{"formula": "K3NaTe2O6", "sg": "P-3", "xc": "PBEsol", "static dielectric constant": 8.8}
{"formula": "tetragonal AsTa", "sg": "I4₁md, #109", "xc": "PBEsol", "volume [Å³/atom]": 17.1}